DFT results

- BaSr4Au2O8 [I4/mmm], Au vacancy, in the growth that favours it most: r2SCAN with HSE06 band edges midgap formation energy 4.34 eV